First-principles data

| compound | symmetry | theory | remark | B0 [GPa] |
|---|---|---|---|---|
| VCuGa2 | P4/mmm | PBEsol | - | 151 |
| CoAu2AgIn | P3m1 | MACE-MPA-0 (machine-learned potential) | - | 90 |
| Rh4Pd5 | I4/mmm | PET-OMat-S (machine-learned potential) | - | 195 |
| ScTiRu6B | P4_2/mmc, tetragonal | SevenNet-0 (machine-learned potential) | - | 225 |
| SrLaFeSnO6 | Pc | HSE06 | not the ground state | 169 |
| TiFePd2 | I4/mmm, tetragonal | PBEsol | - | 191 |
| FeCo3Ni3 | R3m, rhombohedral | MACE-MPA-0 (machine-learned potential) | - | 192 |
| MnWCr4 | Pmma, orthorhombic | PET-OMat-S (machine-learned potential) | - | 201 |